First-principles data

Within r²SCAN, a neutral Au vacancy (site 2 of 3) in Au5In in P2/m (36-atom cell) is found to have a mean outward shift of the defect site's first shell of neighbours of -0.067 Å and a largest shift of a host atom of 0.106 Å.

Within r²SCAN+rVV10, the (010) surface of Pt6Ni5Si in Cmmm (5.8 Å film) is found to have a density of states within about 0.2 eV of the Fermi level of 0.982 states/eV per atom, a spin polarisation near the Fermi level of -58.29 % and a largest spin moment on one atom of 1.039 μB.

Within PET-OMat-S (machine-learned potential), RuPtNi2 in P4/mmm is found to have a lowest optical phonon at the zone centre (negative if imaginary) of 94.19 cm⁻¹.

A neutral Ti vacancy (VTi) (13-fold site) in Ti6PtGe2 in P-62m (27-atom cell, chemical potentials of the pure elements) was studied in r²SCAN+SOC (remark: doubtful: it includes the strain energy of another functional's geometry), where its formation energy equals 3.11 eV.

Within TASK, a (100) slab of Pt8Sn in I4/mmm (d_slab = 8.4 Å) is found to have a work function of 4.91 eV.

Within PBEsol, a (11-20) slab of PdAu2 in R-3m (d_slab = 8.5 Å) is found to have a surface energy of 1.49 J/m2.

Within PET-OMAD-S (machine-learned potential), a (010) slab of Y2Hf2N3 in C2/m (d_slab = 5.0 Å) is found to have a surface energy of 1.89 J/m2.

Within HSE06+D3(BJ), an isolated sheet of HfZr2Se2Te4 in Cm (1-layer) is found to have an ionization energy of 5.05 eV.